Calculations on an ordered monolayer of the amine C18H39N (R-NH2 → RNH2*, R = octadecyl) on bare Ag(111) substrate (3.97 molecules per square nanometre, with 2 in the computational cell) with r2SCAN+rVV10 on rev-vdW-DF2 geometries (remark: not checked against measurements) yield a substrate work function before coating of 4.55 eV. Calculations on an ordered monolayer of the phosphonic acid C18H39O3P (R-PO(OH)2 → RPO3H* + H*, R = octadecyl, H* on a surface anion) on bare RuO2(110) (2.55 molecules per nm², 1 per cell) with BEEF-vdW on rev-vdW-DF2 geometries (remark: not checked against measurements; r2SCAN+rVV10's magnetism here may be an artefact) yield a substrate work function before coating of 5.78 eV. With optB88-vdW on rev-vdW-DF2 geometries, we obtain for an ordered monolayer of the thiol C12H23F3S (R-SH → RS* + ½ H2, R = 12,12,12-trifluorododecyl) on bare Ir(111) substrate (4.49 molecules per square nanometre, with 2 in the computational cell) (remark: not checked against measurements; noisy by about 0.05 eV) a substrate work function before coating of 5.77 eV. With optB88-vdW on rev-vdW-DF2 geometries, we obtain for an ordered monolayer of the amine C10H6F17N (R-NH2 → RNH2*, R = 1H,1H,2H,2H-perfluorodecyl) on bare Au(111) substrate (2.75 molecules per square nanometre, with 1 in the computational cell) (remark: not checked against measurements; noisy by about 0.05 eV; without the herringbone reconstruction) a substrate work function before coating of 5.49 eV.